rVV10 run on U4CoPt3Sn2 [No. 38] (remark: doubtful) finished: E_form = -0.6 eV/atom
HISS run on La8PtAu2, film with its surfaces parallel to the (110) planes, ca. 10 Å thick, in the ordered crystal's own setting, outermost La sites occupied by Y finished: electron work function = 3.0 eV
HSE run on Li2AcBS4 [No. 121] finished: E_form = -1.5 eV/atom
r²SCAN run on Ti2FeCoSb2 [No. 122], neutral missing Fe atom (VFe), simulation box of 24 atoms finished: N(E) within ~0.4 eV of E_F = 0.271 states/eV per atom, spin polarization near E_F = -61.29 %, total spin moment m_s of the cell = 1.998 μB, highest spin magnetic moment among all atomic sites = 1.871 μB